{"compound": "monoclinic Pd5Sn2", "space_group": "C2/c", "system": "point defect In_Sn, site fraction 1/8", "method": "r2SCAN", "energy of substitution [eV]": 0.00}
{"compound": "BaTiO3", "space_group": "C2221", "system": "As substituting for O (site 5 of 5), 1 in 18", "method": "HSE06", "remark": "doubtful: it includes the strain energy of another functional's geometry", "energy of substitution [eV]": 7.40}
{"compound": "TiTaNb6", "space_group": "Amm2", "system": "Mn substituting for Nb (site 2 of 4), 1 in 24", "method": "PBEsol", "energy of substitution [eV]": 0.09}
{"compound": "delafossite YCuO2", "space_group": "R-3m", "system": "Sc substituting for Cu, 1 in 7", "method": "r2SCAN", "energy of substitution [eV]": -1.38}
{"compound": "beta-HfMo2O8", "space_group": "C2/c", "system": "Bi substituting for Hf, 1 in 4", "method": "HSE06", "remark": "doubtful: it includes the strain energy of another functional's geometry", "energy of substitution [eV]": 9.23}
{"compound": "tetragonal Ag2BeGeSe4", "space_group": "I-4", "system": "point defect P_Se, site fraction 1/16", "method": "PBEsol", "energy of substitution [eV]": 1.15}
{"compound": "tetragonal AgIn3P2Se2", "space_group": "P-4m2", "system": "point defect Te_P, site fraction 1/8", "method": "PBEsol+D3(BJ)", "remark": "doubtful: it includes the strain energy of another functional's geometry", "energy of substitution [eV]": 0.76}
{"compound": "rhombohedral BrCsF6", "space_group": "R-3m", "system": "point defect Te_Br, site fraction 1/4", "method": "revTPSS", "remark": "doubtful: it includes the strain energy of another functional's geometry", "energy of substitution [eV]": -6.10}
{"compound": "Li2BaCd2Ge2", "space_group": "R-3m", "system": "Pb substituting for Ge, 1 in 8", "method": "MS-B86bl", "remark": "doubtful: it includes the strain energy of another functional's geometry", "energy of substitution [eV]": 0.20}
{"compound": "hexagonal Sc6Te2Zn", "space_group": "P-62m", "system": "point defect Ti_Sc (12-fold site), site fraction 1/18", "method": "PBEsol", "energy of substitution [eV]": 0.35}
{"compound": "rhombohedral ordered Hf0.375Zr0.625N", "space_group": "R-3m", "system": "point defect Ti_Zr (site 3 of 3), site fraction 1/10", "method": "SOGGA", "remark": "doubtful: it includes the strain energy of another functional's geometry", "energy of substitution [eV]": 0.43}
{"compound": "monoclinic YZn9Zr2", "space_group": "C2/m", "system": "point defect Na_Zr, site fraction 1/6", "method": "HSE06", "energy of substitution [eV]": 1.29}
{"compound": "orthorhombic Ag2Se4Te", "space_group": "Pbam", "system": "point defect P_Se (2-fold site), site fraction 1/16", "method": "mBEEF", "remark": "doubtful: it includes the strain energy of another functional's geometry", "energy of substitution [eV]": -0.13}
{"compound": "trigonal GePdTi", "space_group": "P31m", "system": "point defect Ru_Pd, site fraction 1/9", "method": "r2SCAN+SOC", "remark": "doubtful: it includes the strain energy of another functional's geometry", "energy of substitution [eV]": 0.22}
{"compound": "Ni3In2Se2", "space_group": "R-3m", "system": "N substituting for Se, 1 in 8", "method": "vdW-DF-C09", "remark": "doubtful: it includes the strain energy of another functional's geometry", "energy of substitution [eV]": 0.79}
{"compound": "monoclinic CdHg2STe2", "space_group": "Cm", "system": "point defect Li_Cd, site fraction 1/6", "method": "PBEsol", "energy of substitution [eV]": -0.44}
{"compound": "tetragonal AlCaZn3", "space_group": "I4mm", "system": "point defect Ni_Zn (4-fold site), site fraction 1/15", "method": "PET-OMat-S (machine-learned potential)", "energy of substitution [eV]": -0.10}
{"compound": "rhombohedral F6InLi2Na", "space_group": "R3", "system": "point defect Zn_Li (site 1 of 2), site fraction 1/8", "method": "PBEsol", "energy of substitution [eV]": 3.79}
{"compound": "orthorhombic AlAsGaN", "space_group": "P222_1", "system": "point defect Se_As, site fraction 1/8", "method": "LDA", "remark": "doubtful: it includes the strain energy of another functional's geometry", "energy of substitution [eV]": -0.85}
{"compound": "tetragonal AlPd9Ti2", "space_group": "P4/mmm", "system": "point defect Zn_Al, site fraction 1/4", "method": "PBEsol", "energy of substitution [eV]": 1.23}
{"compound": "rhombohedral Al8MgSr3", "space_group": "R3m", "system": "point defect Tl_Al (site 2 of 4), site fraction 1/32", "method": "r2SCAN", "energy of substitution [eV]": 0.16}
{"compound": "tetragonal Ga2Te5", "space_group": "I4/m", "system": "point defect Pb_Ga, site fraction 1/16", "method": "LDA", "remark": "doubtful: it includes the strain energy of another functional's geometry", "energy of substitution [eV]": 1.03}
{"compound": "hexagonal GaMg2", "space_group": "P-62m", "system": "point defect Li_Mg (next to 6 Ga and 6 Mg), site fraction 1/24", "method": "PET-OMAD-S (machine-learned potential)", "energy of substitution [eV]": -0.29}
{"compound": "hexagonal Au3LiNa2", "space_group": "P6_3/mmc", "system": "point defect Mg_Na, site fraction 1/12", "method": "PBEsol", "energy of substitution [eV]": -0.13}